transition-state theory on HSE06-D3(BJ)//r²SCAN+rVV10 predicts that the reaction O-H* + HfCp2Me2 → O-Hf(C5H5)2Me* + CH4 (HfCp2Me2 = bis(cyclopentadienyl)dimethylhafnium) at a full inhibitor layer of (dimethylamino)trimethylsilane (bound by SiMe3(NMe2) + H* → SiC3H9* + C2H7N; 2.8 per nm²) on OH-terminated amorphous SiO2 (4.1 OH nm⁻²) (A = 1.45 nm², P = 10 Pa) (remark: not checked against measurements; an upper limit; from a constrained structure, not a true saddle; one patch of a glass that a learned potential made; the final products' energy is unknown; the slab has a lower form; the true top may be higher; with estimated vibrations) has a log10 of the net rate per site in s⁻¹ at 150 °C, for this reaction in the absence of competing ones of -26.1, a log10 of the net rate per site in s⁻¹ at 250 °C, for this reaction in the absence of competing ones of -21.5 and a log10 of the net rate per site in s⁻¹ at 350 °C, for this reaction in the absence of competing ones of -18.3.
transition-state theory on rev-vdW-DF2//r²SCAN+rVV10 gives the reaction MoO2Cl2 → MoO2Cl2* (between the inhibitors) at a full inhibitor layer of butylphosphonic acid (bound by BuPO3H2 → PC4H10O3* + ½ H2; 5.4 per nm²), less one molecule per cell, on clean W(110) surface (A = 1.48 nm², P = 10 Pa) (remark: not checked against measurements; from a constrained structure, not a true saddle; the adsorbed precursor is ionized, so this holds only at about one per cell; the inhibitors move aside, over an unknown barrier; the reference layer relaxed to a lower form; the top may be a constrained point on the way into the layer; with estimated vibrations) a log10 of the net rate per site in s⁻¹ at 250 °C, for this reaction in the absence of competing ones of 1.9, a log10 of the net rate per site in s⁻¹ at 400 °C, for this reaction in the absence of competing ones of 1.4 and a log10 of the net rate per site in s⁻¹ at 550 °C, for this reaction in the absence of competing ones of 1.0.
transition-state theory on optB88-vdW//r²SCAN+rVV10 gives the reaction [C5H7O2]* + WCl5 → Cl* + [C5H7O2]WCl4 at a full inhibitor layer of acetylacetone (enol) (bound by Hacac + NH2* → C5H7O2* + NH3; 3.4 per nm²), less one molecule per cell, on amorphous Si3N4 with 4.3 NH2 and 4.3 NH per 100 Å² of surface (A = 1.16 nm², P = 10 Pa) (remark: not checked against measurements; its edge-sharing tetrahedra may be unusually reactive; one patch of a glass that a learned potential made; the slab has a lower form; with estimated vibrations) a log10 of the net rate per site in s⁻¹ at 250 °C, for this reaction in the absence of competing ones of -20.7, a log10 of the net rate per site in s⁻¹ at 400 °C, for this reaction in the absence of competing ones of -14.1 and a log10 of the net rate per site in s⁻¹ at 550 °C, for this reaction in the absence of competing ones of -11.8.
transition-state theory on r²SCAN+rVV10 predicts that the reaction Hf(NEtMe)4 → C12H31HfN4* + H* (by C-H scission, on the surface's metal atoms; Hf(NEtMe)4 = tetrakis(ethylmethylamido)hafnium) on (2×2) oxygen-covered Ru(0001) surface (¼ ML in threefold hcp sites) (A = 1.01 nm², P = 10 Pa) (remark: this method missed its lab check on sticking probabilities; assumes that the H is carried off; crowded by its periodic images; with estimated vibrations) has a log10 of the net rate per site in s⁻¹ at 150 °C, for this reaction in the absence of competing ones of 4.1, a log10 of the net rate per site in s⁻¹ at 250 °C, for this reaction in the absence of competing ones of 4.1, a log10 of the net rate per site in s⁻¹ at 350 °C, for this reaction in the absence of competing ones of 4.0 and a log10 of the net rate per site in s⁻¹ at 450 °C, for this reaction in the absence of competing ones of 4.0.
transition-state theory on ωB97M-V//r²SCAN+rVV10 predicts that the reaction O-H* + Hf(MeCp)2Me(OMe) → O-Hf(MeCp)2Me* + MeOH (Hf(MeCp)2Me(OMe) = methoxo(methyl)bis(methylcyclopentadienyl)hafnium) on OH-terminated amorphous Al2O3 (7.2 OH nm⁻²) (A = 2.22 nm², P = 10 Pa) (remark: r2SCAN+rVV10 missed its lab check on sticking probabilities; a lower path may exist; includes a rearrangement of the surface; one patch of a glass that a learned potential made; the slab has a lower form; with estimated vibrations) has a log10 of the net rate per site in s⁻¹ at 150 °C, for this reaction in the absence of competing ones of 3.4, a log10 of the net rate per site in s⁻¹ at 250 °C, for this reaction in the absence of competing ones of 2.0, a log10 of the net rate per site in s⁻¹ at 350 °C, for this reaction in the absence of competing ones of 0.9 and a log10 of the net rate per site in s⁻¹ at 450 °C, for this reaction in the absence of competing ones of 0.2.
transition-state theory on r²SCAN+rVV10 predicts that the reaction Ru(tmm)(CO)3 → Ru(tmm)(CO)2* + CO* (Ru(tmm)(CO)3 = tricarbonyl(trimethylenemethane)ruthenium) at a full inhibitor layer of 1-hexyne (bound by BuCCH → C6H9* + ½ H2; 5.6 per nm²), less one molecule per cell, on bare TiN(100) slab (A = 1.78 nm², P = 10 Pa) (remark: not checked against measurements; a higher saddle may lie on the way; no saddle was found; the product can fall back, so it assumes a further step that takes 1 s; the products lie above the transition state; with estimated vibrations) has a log10 of the net rate per site in s⁻¹ at 150 °C, for this reaction in the absence of competing ones of -11.8, a log10 of the net rate per site in s⁻¹ at 250 °C, for this reaction in the absence of competing ones of -12.1 and a log10 of the net rate per site in s⁻¹ at 350 °C, for this reaction in the absence of competing ones of -12.3.
transition-state theory on rev-vdW-DF2//r²SCAN+rVV10 gives the reaction [C4H9S]* + HfCp(NMe2)3 → NMe2* + [C4H9S]Hf(C5H5)(NMe2)2 (HfCp(NMe2)3 = (cyclopentadienyl)tris(dimethylamido)hafnium) at a full inhibitor layer of butanethiol (bound by BuSH + OH* → C4H9S* + H2O; 3.3 per nm²), less one molecule per cell, on OH-terminated amorphous HfO2 (6.7 OH nm⁻²) (A = 1.19 nm², P = 10 Pa) (remark: not checked against measurements; from a constrained structure, not a true saddle; in the adsorbed product the ligand only bridges to the surface; one patch of a glass that a learned potential made; the constraint may raise the top; the products lie above the transition state; the separated products may be too high; with estimated vibrations) a log10 of the net rate per site in s⁻¹ at 150 °C, for this reaction in the absence of competing ones of -13.6, a log10 of the net rate per site in s⁻¹ at 250 °C, for this reaction in the absence of competing ones of -11.7 and a log10 of the net rate per site in s⁻¹ at 350 °C, for this reaction in the absence of competing ones of -10.4.